Computed values

| formula | symmetry | system | theory | remark | result |
|---|---|---|---|---|---|
| TlSrTeBr | R3m | - | r2SCAN+rVV10 | - | mean energy of the filled tellurium 5p states measured from the valence band edge -1.24 eV; per-atom electron population of the occupied Br(4p) states 5.7; mean energy of the filled bromine 4p states measured from the valence band edge -3.36 eV |
| Y2Si3 | Imm2 | - | r²SCAN | - | electronic density of states at the Fermi level N(E_F) 0.26 per eV per atom |
| AgIrTe4 | P2/m | Ir-193 Moessbauer spectrometry | r2SCAN+rVV10 | - | Ir Mössbauer isomer shift with respect to iridium metal -0.72 mm/s |
| BaMg2Sb2 | Pnma | - | r2SCAN+rVV10 | - | electric field gradient (EFG) V_zz at barium nuclei -5.19 ×10²¹ V/m²; EFG asymmetry (Ba) 0.92; Ba NQCC (absolute value) 29.6 MHz; highest Ba NQR frequency 16.8 MHz |
| Sc4Co3Ni | P4/mmm | - | r²SCAN | - | optical reflectivity R at 450 nm 46 %; optical reflectivity R at 550 nm 43 %; optical reflectivity R at 633 nm 44 %; optical reflectivity R at 650 nm 44 % |
| Fe2RuBr8 | C2/m | - | r2SCAN+U+rVV10 | - | atomic volume 28 Å3/atom |
| Rh2NiGe | Fm-3m | - | r²SCAN | metallic, and in good metals electrons carry most of the heat | B/G 3.09; v_l 5.45 km s⁻¹; v_t 2.59 km s⁻¹; Debye sound velocity v_D 2.92 km s⁻¹; Debye characteristic temperature 369 K; κ_min 1.1 W/(m·K) |
| RbHgMnBr5 | C2/c | - | r2SCAN+U+rVV10 | - | magnetic moment 0.0 μB/atom |
| SrNi2GeAs | I4mm | - | r²SCAN | - | mean atoms-in-molecules (AIM) charge on Sr 1.39 e; mean atoms-in-molecules (AIM) charge on Ni -0.15 e; mean atoms-in-molecules (AIM) charge on Ge -0.35 e; mean atoms-in-molecules (AIM) charge on As -0.74 e |
| PbBi6PtI12 | R-3 | - | r2SCAN+rVV10 | - | mean atoms-in-molecules (AIM) charge on Pb 0.99 e; mean atoms-in-molecules (AIM) charge on Bi 0.92 e; mean atoms-in-molecules (AIM) charge on Pt -1.26 e; mean atoms-in-molecules (AIM) charge on I -0.44 e |
| CaPtO3 | P6322 | - | r2SCAN shifted to the HSE06 gap | - | photon energy at which the direct absorption coefficient reaches 1 μm⁻¹ 4.09 eV; theoretical energy difference ΔE (absorption onset minus band gap) 0.31 eV; photon energy at which the direct absorption coefficient reaches 10 μm⁻¹ 4.52 eV; α at 589 nm (direct transitions only) 0.00 per μm; ideal solar cell efficiency for a 0.5 μm thick absorber with direct absorption only 0.0 % |
| BaZr3Se6 | P21/m | - | r2SCAN+rVV10 | - | ΔH_f -1.7 eV atom⁻¹ |
| CoCu14Al | Amm2 | - | r²SCAN | - | Co 3d contribution to N(E_F) in states per eV per Co atom 1.00; Cu 3d contribution to N(E_F) in states per eV per Cu atom 0.095; Al 3p contribution to N(E_F) in states per eV per Al atom 0.33 |
| CaPb2SnCl8 | P2/m | - | r2SCAN+rVV10 | - | per-atom electron population of the occupied Pb(6s) states 2.0; mean energy of the filled lead 6s states measured from the valence band edge -6.58 eV; per-atom electron population of the occupied Pb(6p) states 1.2; per-atom electron population of the occupied Sn(5s) states 2.0; mean energy of the filled tin 5s states measured from the valence band edge -4.52 eV; per-atom electron population of the occupied Sn(5p) states 1.3 |
| La6Ru2Sn | C2/m | - | r²SCAN | - | imaginary part of the dielectric constant due to interband transitions at 0.5 eV 81; imaginary part of the dielectric constant due to interband transitions at 0.75 eV 45; imaginary part of the dielectric constant due to interband transitions at 1 eV 37; imaginary part of the dielectric constant due to interband transitions at 1.25 eV 29; imaginary part of the dielectric constant due to interband transitions at 1.5 eV 27; imaginary part of the dielectric constant due to interband transitions at 2 eV 23 |
| La2O2(O2) | C2/m | - | GW (G0W0 from r2SCAN) | - | Z_VBM 0.77; quasiparticle residue at the bottom of the conduction band 0.82 |